Simulation summary

Within DFT (r2SCAN), Ni12Al3As (P4/mmm) is found to have an enthalpy of formation of -0.4 eV per atom. Ti3Zn3C (Fd-3m) was studied in DFT (r2SCAN), where its calculated energy band gap equals 0.0 eV. Within DFT (r2SCAN), TiAl3C3 (P6_3/mmc) is found to have a reflectance trough wavelength of 490 nm and a minimum reflectance of the dip of 25 %. SrYGa4 (I-4m2) was studied in DFT (r2SCAN), where its enthalpy of formation equals -0.6 eV per atom. Within DFT (r2SCAN), NiPd4In (C2/m) is found to have a K0 of 164 GPa. Within DFT (r2SCAN), MgCuIn (P-62m) is found to have a density of states at the Fermi level of 0.28 per eV per atom. YRuGa (Pnma) was studied in DFT (r2SCAN), where its CIE L* equals 77, its CIELAB a* equals 4, its CIELAB b* equals 1 and its C* equals 5. Ca2BN2 (I4/mmm) was studied in DFT (r2SCAN), where its mean Ca Bader volume equals 15.3 Å3, its mean B Bader volume equals 5.6 Å3 and its mean N Bader volume equals 25.1 Å3.